- initially bare a-HfO$_{2}$ with 5.0 HBr adsorbed per nm², lateral cell area of 1.20 nm²: r2SCAN+rVV10 (remark: a rebuilt layer, which a real surface needn't reach; from a provisional projection; one patch of a glass that a learned potential made) avg. ICOHP (Hf–O back bonds, intact), before modification, surface Hf binding 1 added Br -4.93 eV, mean ICOHP of the intact Hf–O back bonds after modification, for surface Hf bonded to 1 added Br -4.65 eV
- gaseous RhS⁺, quintet, cation of: rhodium monosulfide: ωB97X-D3(BJ) zero-point energy 0.026 eV, vibrational wavenumber in the harmonic approximation 416 cm⁻¹
- AlN(10-10) fully covered with Al–NH$_{2}$ and N–H groups (one adsorbate per top-layer Al or N), band of the antisymmetric N-H stretch of weakly hydrogen-bonded NH2 bonded to Al (4 modes per cell) at the reacting site after the step N-H* + MoO2Cl2 → N-MoO2Cl* + HCl, lateral cell size 0.9 nm²: DFT-PBEsol (remark: the product may have lower forms) average length of the bonds undergoing the stretching vibration 1.026 Å
- amorphous Al2O3 with 7.2 F per nm², reaction AlI* + F* + SiI4(g) → AlI2* + SiFI3(g) at a top Al atom (originally bonded to 2 O and 2 F), 1.11 nm² cell: HSE06-D3(BJ)//r2SCAN+rVV10 (remark: not checked against measurements; a state may be metastable; one patch of a glass that a learned potential made; the surface is metastable, as it has a lower form) ligand uptake energy (negative = exothermic) -0.17 eV
- fcc Cu Σ3(112)[1-10] symmetric tilt GB with Cl solute, on Cu sites, solute coverage 6.39 atoms/nm²: LAK + Landauer transport (remark: the same calculation in r2SCAN missed its lab check on pure metals' clean boundaries; the solute changed the boundary's structure; may not be converged) solute contribution to the specific grain boundary resistance 0.959 fΩ m², ASR (area-specific resistance) 1.07 fΩ m², mean electron reflectance 54.6 %, ballistic Landauer conductance per unit area 0.5109 ×10¹⁵ S/m²
- a-InZnO (In:Zn = 1:1), O atom (neighbours Zn at 1.97 Å (which has 3 O), In at 2.12 Å (5 O), In at 2.23 Å (5 O), In at 2.27 Å (6 O); 2.7 Å from the defect) at an O vacancy (charge +2; the missing O was bonded to 2 In and 2 Zn; nearest metals Zn at 2.3 Å, In at 2.5 Å, In at 2.7 Å, Zn at 3.1 Å and Zn at 3.2 Å), 1 eV line broadening, absolute energy scale set by the measured peak of ZnO: LAK with a full core hole on r2SCAN geometries (remark: not checked against measurements; a learned potential made the glass) O K-edge XANES peak height (absolute cross section, peak 1 of 2) 1.01 Mb, oxygen K-edge photoabsorption cross section at peak 2 of 2 0.67 Mb
- dissociative electron capture by gaseous SnBrI$_{2}$ to give SnBrI⁻ and atomic iodine: B2GP-PLYP-D3(BJ)//ωB97X-D3(BJ) (remark: not checked against measurements) thermodynamic threshold (T = 0 K) -0.81 eV
- Si$_{2}$N$_{2}$O (amorphous), reaction Si-O + NH3 → Si-NH2 + H-O of one molecule with one Si-O bond, at a typical Si–O–Si linkage of 122°, breaking bond 1.61 Å, target Si bonded to 3 O and 1 N, leaving O to 2 Si: PBE0-D3(BJ) on r2SCAN+rVV10 geometries (remark: barely checked against measurements; a learned potential made the glass; probably about 0.2 eV too low, to judge by coupled cluster on molecules; the attacked bond doesn't fully break) ΔE‡ (relative to the separated gas molecule and glass) 2.87 eV
- [Ru(C$_{5}$H$_{8}$NO$_{2}$)(H$_{2}$O)$_{4}$]²⁺ in aqueous solution, octahedral, doublet, ligand bound by 1 amine N and 1 carboxyl O; ligand, in any protonation state: L-prolinate: B3LYP-D4/C-PCM with no outer waters O-H bond distance (most positive H) 0.974 Å, zero-point energy 627.5 kJ mol⁻¹, number of atoms coordinated to Ru 6
- alpha-quartz SiO2 [P3221], B on Si's site next to P on Si's site, charge +1, spin 1/2, about C1 symmetry, nucleus: O with 1 B at 1.39 Å and 1 Si at 1.61 Å, 2.45 Å from the atom with the most spin: DFT-HSE06 ¹⁷O Fermi contact term -0.29 MHz, electron–nuclear dipolar coupling constant T for ¹⁷O (A∥ = A$_{iso}$ + 2T) -5.47 MHz, nuclear quadrupole coupling constant of ¹⁷O -6.40 MHz, η$_{EFG}$ 0.20, ∫(ρ↑ − ρ↓) dV over the atom's Voronoi cell 0.029 electrons, net p-electron spin within the atom's projector augmented-wave sphere 0.027 electrons
- β-Si3N4(0001) with 6.0 NH2 and 6.0 NH per nm², gain peak (mostly the antisymmetric N-H stretch of hydrogen-bonded NH2 bonded to Si) in the infrared difference spectrum (after less before, reacting groups only, field normal to the surface, 20 cm-1 line width) of the step Mo(CO)6 → Mo(CO)5* + CO, 1.5 nm² cell: r2SCAN+rVV10 (remark: not checked against measurements; the product may have lower forms) IR intensity gained per cell (single-line equivalent at equal height) 20 km/mol
- gas-phase ligand exchange IrCp(CO)2 + AlCl3 → IrCl(CO)2 + AlCpCl2: transition-state theory with Eckart tunneling on PW6B95-D3(BJ)//ωB97X-D3(BJ) (remark: not checked against measurements; in ωB97M-V at 300 °C it's limited by the products' separation, so only an upper bound; one step's saddle wasn't found in DFT; the pair may be trapped as a complex) log10 k at 100 °C (high-pressure limit, k in cm³ molecule⁻¹ s⁻¹) -27.5, log10 k at 200 °C (high-pressure limit, k in cm³ molecule⁻¹ s⁻¹) -23.3, log10 k at 300 °C (high-pressure limit, k in cm³ molecule⁻¹ s⁻¹) -20.6, log10 k at 400 °C (high-pressure limit, k in cm³ molecule⁻¹ s⁻¹) -18.7